DFT results

[r2SCAN] C11b MoSi2(110) / about 5 Å of melt-quenched TaN / C11b MoSi2(110) junction, the lowest in energy of 3 small samples, listed from the bottom up, close-packed rows parallel (remark: a learned potential made the glass): average Bader charge per Ta atom in the interlayer = 1.78 e, average Bader charge per N atom in the interlayer = -1.65 e